Computed values

We ran DFT-LDA on an ultrathin sheet of Pb2SSe (-2% uniaxial strain in its plane, at right angles to a shortest lattice vector) (remark: doubtful) and found that its ionization energy is 4.6 eV.